Simulation summary

Calculations on Sn2Ge2Si3C (Pm, No. 6) with PBEsol yield a volume of 21 Å³/atom.
Calculations on SbRh3 (Pm-3m, No. 221) with PET-OMAD-S (machine-learned potential) yield a volume of 15 Å³/atom.
With HSE06, we obtain for Sc3GaAlN5 (Imm2, No. 44) a volume of 10 Å³/atom.
With PBEsol, we obtain for KPtF6 (R-3m, No. 166) a volume of 15 Å³/atom.